Calculated properties

| Compound | Case | Method | Remark | Result |
|---|---|---|---|---|
| SiO2(101) surface in the α-cristobalite phase with a silanol number of 4.9 OH/nm² (single silanols) | etch step (*O)3Si(SH) + H2O(g) → (*O)2Si(OH)(SH) + *OH (H2O breaking the Si-O back bond), 1.63 nm² cell | transition-state theory on rev-vdW-DF2//r2SCAN+rVV10 | r2SCAN+rVV10 missed its lab check on barriers | common logarithm of the rate in s⁻¹ per empty site for crossing the barrier from the gas at 1 Torr and 25 °C -18.5; common logarithm of the rate in s⁻¹ per empty site for crossing the barrier from the gas at 1 Torr and 250 °C -9.9; common logarithm of the rate in s⁻¹ per empty site for crossing the barrier from the gas at 1 Torr and 600 °C -5.2; log base 10 of the per-second reaction rate constant of the adsorbed species at 25 °C -16.3; log base 10 of the per-second reaction rate constant of the adsorbed species at 250 °C -4.5; log base 10 of the per-second reaction rate constant of the adsorbed species at 600 °C 1.8 |
| H-saturated Si(100)-(2×1) dimer surface, one H per dimer atom | reaction Si-H* + GaMe3 → Si-GaMe2* + CH4 (ligand exchange on a hydrogen-ended surface), 1.18 nm² cell | transition-state theory on ωB97M-V//r2SCAN+rVV10 | not checked against measurements | lg(r/s⁻¹) per free surface site, gas → TS, 1 Torr, 100 °C -12.5; lg(r/s⁻¹) per free surface site, gas → TS, 1 Torr, 200 °C -9.8; lg(r/s⁻¹) per free surface site, gas → TS, 1 Torr, 300 °C -8.0; lg(r/s⁻¹) per free surface site, gas → TS, 1 Torr, 400 °C -6.7; log10[k(100 °C)/s⁻¹], starting from the adsorbed state -6.0; log10[k(200 °C)/s⁻¹], starting from the adsorbed state -2.1 |
| Si0.5Ge0.5(100)-(2×1), with one H on each dimer atom | etch step (*Si)2(*SiH)GeH + HF(g) → (*Si)(*SiH)GeHF + *SiH (HF breaking the Ge-Si back bond), at a site where one Ge atom starts bonded to H at 1.54, Si at 2.40, Si at 2.41, Si at 2.44 Å, 1.22 nm² cell | transition-state theory on RPBE//r2SCAN+rVV10 | r2SCAN+rVV10 missed its lab check on barriers; a lower path may exist; one random arrangement of the alloy | log10 of the pseudo-first-order rate constant in s⁻¹ per free site, from the gas at 1 Torr and 25 °C -26.0; log10 of the pseudo-first-order rate constant in s⁻¹ per free site, from the gas at 1 Torr and 250 °C -13.4; log10 of the pseudo-first-order rate constant in s⁻¹ per free site, from the gas at 1 Torr and 600 °C -6.6 |